DFT results

At the ωB97M-V/SMD//B3LYP-D4 level, the aqueous cleavage of the Ge-O bond of Ge(OGeH3)2(OH)-OGeH3 (a cluster model of GeO2) by HF2⁻ (3 further explicit waters, etchant at 1 mol/L, associative path) (remark: this method missed its lab check; no saddle was found, so a constrained structure stands in for it) shows a Gibbs energy of the third transition state relative to the separated reactants (Ge-O breaks, 25 °C) of 29.7 kJ/mol.
At the ωB97M-V/C-PCM//B3LYP-D4 level, Ge-Si bond oxidation by H2O2 + NH3 in water (SiGe, cluster model Ge(SiH3)(OH)2-SiH3) (3 further explicit waters, etchant at 1 mol/L, its parts already together, multistep oxidation) (remark: this method missed its lab check) shows a Gibbs energy of the third transition state relative to the separated reactants (Ge-O forms, O-O breaks and H transfer, 25 °C) of 45.3 kJ/mol.